Calculated properties

HfV2Ta6C6 [Immm]
functional: PET-OMat-S (machine-learned potential)
volume per atom: 12.7 Å³/atom